First-principles data

| Crystal | Symmetry | System | Theory | Average DOS within approximately ±0.4 eV of the Fermi level [states/eV per atom] |
|---|---|---|---|---|
| tetragonal Nb₃B₂ | P4/mbm, No. 127 | boron-site gallium (GaB), 1 in 12 | rev-vdW-DF2 | 0.336 |